Simulation summary

The (100) surface of CaIrSn3 [I4mm] (4.7 Å film) was studied in HSE, where its workfunction equals 4.05 eV.

Within OFR2, a neutral N interstitial in PdNiGe [P4/nmm] (24-atom cell) is found to have a density of electronic states g(E) within roughly 0.4 eV on either side of the Fermi level of 0.427 states/eV per atom.

Within MACE-MPA-0 (machine-learned potential), neutral Ta_Li in TaSr₃LiO₆ [R3̄c] (44-atom cell, from the pure elements) is found to have a defect formation energy of 4.13 eV.

Mo_Nb (site 3 of 3) in Nb₅Ta₇ [Cmmm] (1 in 10) was studied in r2SCAN+SOC (remark: doubtful: it includes the strain energy of another functional's geometry), where its ΔE_sub equals -0.27 eV.

Within WC, a (112̄0)-oriented slab of NiF₃ (about 10 Å thick, with Cl for the outermost F) is found to have an E_vac − E_CBM of 5.78 eV.

Within HSE, a neutral O vacancy in FeOBr [P2/c] (24-atom cell) (remark: doubtful) is found to have a theoretical widest band gap in the vicinity of the Fermi level of 1.098 eV.

Within GGA-PBEsol, a (001) slab of Ti₂CoSe₄ [C2/m] (10.7 Å film) is found to have a workfunction of 4.84 eV.

A (112̄0) slab of AlAu₂Ca [R3̄m] (4.5 Å film) was studied in HSEsol, where its workfunction equals 3.12 eV.

N_O (site 3 of 4) in W₂InCuO₈ [P2] (1 in 16) was studied in r²SCAN, where its lattice parameter a equals 4.776 Å, its cell length b equals 5.826 Å, its cell length c equals 4.993 Å, its average distance from the dopant site to its nearest neighbor equals 1.769 Å and its change in cell volume per atom equals -0.344 %.

Within PBEsol+DMFT, VZr₃O [Cmcm] is found to have a theoretical band gap of 0.00 eV.

Within LDA, a neutral Se vacancy (site 1 of 3) in Cd5S2Se3 [Cm] (30-atom cell, from the pure elements) is found to have a defect formation energy of 2.54 eV.

Se_S in a sheet of NbS₂ (1 in 24) was studied in LDA (remark: doubtful: it includes the strain energy of another functional's geometry), where its ΔE_sub equals 0.94 eV.